{"formula": "Pca2_1 HfO2 (101) slab in vacuum (8 cation layers)", "case": "polar axis c, with 3 NH3 taken up on each face per 36 Å² cell", "xc": "one-shot HSE06 on r2SCAN+rVV10 orbitals and geometries", "remark": "not checked against measurements; includes the effect of the field from its faces' net charge; the bare film is only metastable; it may have no barrier to the lower form; only metastable", "adsorption energy per NH3 relative to the bare film (negative if favorable) [eV]": -0.927}
{"formula": "unsupported (110) nanosheet comprising 6 cationic layers of t-ZrO2 (P42/nmc)", "case": "indexed on a 3.6 × 3.6 × 5.2 Å cell, with 2 × (O replaced by NH) on each face per 26 Å² cell", "xc": "HSE06 on r2SCAN+rVV10 geometries", "remark": "not checked against measurements; the bare film is only metastable; it may have no barrier to the lower form; only metastable", "energy per O-to-NH exchange on the clean film by reaction with NH3 and loss of H2O (products minus reactants) [eV]": 0.829}
{"formula": "Pca2_1 Hf0.5Zr0.5O2 (011) slab in vacuum (8 cation layers)", "case": "polar axis c, Hf and Zr in alternate planes, with 1 × (O²⁻ added on the positive face and O²⁻ taken off on the negative face) per 37 Å² cell", "xc": "HSE06 on r2SCAN+rVV10 geometries", "remark": "not checked against measurements; includes the effect of the field from its faces' net charge; the bare film is only metastable; it may have no barrier to the lower form; only metastable", "energy of the modified slab minus that of the bare slab, per pair of charges added to the faces [eV]": 0.212}